DFT results

We ran r²SCAN+rVV10 with HSE06 band edges on NdOCl(001) on TeO2(100) (remark: 4f levels left out) and found that its valence offset (film less substrate) is -1.29 eV and its conduction offset (film less substrate) is 0.52 eV.